First-principles data

crystal & system & functional & remark & result \\
\hline
COOH* fragmentation step giving CO* + OH* on an Mo(111) slab & - & harmonic transition-state theory on optB88-vdW//rev-vdW-DF2 & the same calculation in rev-vdW-DF2 missed its lab check on barriers & log10 of the forward rate constant in s⁻¹ (200 °C) 11.9; log10 of the forward rate constant in s⁻¹ (300 °C) 12.1; log10 of the forward rate constant in s⁻¹ (400 °C) 12.3; log10 of the backward rate constant in s⁻¹ (300 °C, per site at unit coverages) 2.4 \\
clean (0001) facet of Co & (dimethylamino)trimethylsilane adsorbed, 0.84 nm² of surface per supercell & r2SCAN+rVV10 & - & molecular adsorption energy (negative if bound) -1.08 eV \\